First-principles data

MnGa15As15Se [R3m, No. 160]; r²SCAN; shear modulus: 43 GPa; modulus of elasticity in tension: 108 GPa
CsHf12B16Bi7 [P3m1, No. 156]; r2SCAN+rVV10; shear modulus: 36 GPa; modulus of elasticity in tension: 89 GPa
Ba8Sr8Ca7GdMo8O47N [P1]; r²SCAN; shear modulus: 57 GPa; modulus of elasticity in tension: 148 GPa
delafossite CuRhO2 [R-3m]; r²SCAN; shear modulus: 49 GPa; modulus of elasticity in tension: 134 GPa
Y2Te3 [C2/m, No. 12]; r2SCAN+D4; shear modulus: 15 GPa; modulus of elasticity in tension: 38 GPa
W4Si8N16F [P6_3/mmc, No. 194]; r²SCAN; shear modulus: 107 GPa; modulus of elasticity in tension: 266 GPa
CuCo2O3(OH) [P2_1/m, No. 11]; r²SCAN; shear modulus: 70 GPa; modulus of elasticity in tension: 183 GPa
HfGeO4 [P1]; r²SCAN; shear modulus: 92 GPa; modulus of elasticity in tension: 242 GPa
ScZr23N32 [Pm, No. 6]; r²SCAN; shear modulus: 94 GPa; modulus of elasticity in tension: 245 GPa
K2ZnP2O7 [P4_2/mnm, No. 136]; r²SCAN; shear modulus: 28.6 GPa; modulus of elasticity in tension: 72.5 GPa
InSbO4 [P2_1/c, No. 14]; r2SCAN+rVV10; shear modulus: 91 GPa; modulus of elasticity in tension: 235 GPa
La3Sb2Se3 [P4/nmm]; GGA-PBEsol; shear modulus: 39 GPa; modulus of elasticity in tension: 98 GPa
BiZn2O2(PO4) [Pnma, No. 62]; r²SCAN; shear modulus: 42 GPa; modulus of elasticity in tension: 113 GPa
Zr2AlN MAX phase; r2SCAN+rVV10; shear modulus: 106 GPa; modulus of elasticity in tension: 258 GPa
Zn3Al2Sn3As8 [I-43m, No. 217]; r2SCAN+rVV10; shear modulus: 35 GPa; modulus of elasticity in tension: 90 GPa
Co8Se3S13 [R3]; r²SCAN; shear modulus: 61 GPa; modulus of elasticity in tension: 154 GPa
Zr3Fe5Co3Al [R3m, No. 160]; r²SCAN; shear modulus: 75 GPa; modulus of elasticity in tension: 191 GPa
AcCu3 [R-3m, No. 166]; r2SCAN+rVV10; shear modulus: 27 GPa; modulus of elasticity in tension: 72 GPa
RbNi2GeO3(AsO4) [R-3]; r2SCAN+U+rVV10; shear modulus: 39 GPa; modulus of elasticity in tension: 103 GPa
ScPdSn [P-62c, No. 190]; r²SCAN; shear modulus: 55 GPa; modulus of elasticity in tension: 142 GPa
ThAs2 [Pnma, No. 62]; r²SCAN; shear modulus: 56 GPa; modulus of elasticity in tension: 141 GPa
InAlO3 [Pnma, No. 62]; DFT-LDA; shear modulus: 118 GPa; modulus of elasticity in tension: 300 GPa
AlB2-type TiB2; GGA-PBEsol; shear modulus: 270 GPa; modulus of elasticity in tension: 606 GPa [experiment: shear modulus = 249 GPa (ceramic), Young's modulus = 560 GPa (298 K)]
HgTe4 [P3121]; r2SCAN+rVV10; shear modulus: 16 GPa; modulus of elasticity in tension: 38 GPa